Simulation summary

## HgZn3Te4 (space group R3m), Al substituting for Zn (site 3 of 3), 8.33% Al
DFT (r2SCAN) results
unit-cell parameter a: 4.410 Å
unit cell dimension c: 43.58 Å
average distance from the dopant site to its 4 nearest neighbors: 2.678 Å
per-atom volume change ΔV/V_0: 1.237 %

## KNaCd2Sb2 (space group P-3m1, No. 164), strontium incorporated on the potassium sublattice (SrK), 1/4 substitution
DFT (r2SCAN) results
unit-cell parameter a: 4.920 Å
unit cell dimension c: 8.353 Å
average distance from the dopant site to its 6 nearest neighbors: 3.548 Å
per-atom volume change ΔV/V_0: -3.538 %

## Rh5Co (space group P-3m1, No. 164)
DFT (r2SCAN) results
unit-cell parameter a: 2.672 Å
unit cell dimension c: 12.97 Å
crystal density: 11.87 g/cm³
avg. NN distance r_NN: 2.624 Å
minimum distance between any two atoms: 2.576 Å

## Cr2TiHf2N5 (space group Imm2, No. 44)
DFT (r2SCAN) results
unit-cell parameter a: 3.086 Å
unit-cell parameter b: 4.383 Å
unit cell dimension c: 15.12 Å
crystal density: 9.400 g/cm³
avg. NN distance r_NN: 2.126 Å
mean separation ⟨d⟩ between chromium and its 6 closest neighbors: 2.138 Å

## BaCuZnAl (space group R3m, No. 160), germanium incorporated on the aluminum sublattice (GeAl), 1/8 substitution
DFT (r2SCAN) results
unit-cell parameter a: 4.345 Å
unit cell dimension c: 17.55 Å
average distance from the dopant site to its 6 nearest neighbors: 2.591 Å
per-atom volume change ΔV/V_0: -0.382 %

## Zn3S2Se (space group Pm, No. 6), copper incorporated on the zinc sublattice (CuZn) (site 6 of 6), 1/12 substitution
DFT (r2SCAN) results
unit-cell parameter a: 6.706 Å
unit-cell parameter b: 3.855 Å
unit cell dimension c: 9.458 Å
average distance from the dopant site to its 4 nearest neighbors: 2.332 Å
per-atom volume change ΔV/V_0: -0.996 %

## Sr3Ta2TiO9 (space group P-3m1, No. 164), nitrogen incorporated on the oxygen sublattice (NO) (next to 2 Ta), doped with 11.1% nitrogen
DFT (r2SCAN) results
unit-cell parameter a: 5.646 Å
unit cell dimension c: 6.914 Å
average distance from the dopant site to its 2 nearest neighbors: 1.966 Å
per-atom volume change ΔV/V_0: -0.143 %

## Pt2CuS4 (space group P2/m, No. 10), silver incorporated on the copper sublattice (AgCu), doped with 16.7% silver
hybrid DFT (HSE06) results
unit-cell parameter a: 6.230 Å
unit-cell parameter b: 6.980 Å
unit cell dimension c: 6.529 Å
average distance from the dopant site to its 4 nearest neighbors: 2.495 Å
per-atom volume change ΔV/V_0: 1.377 %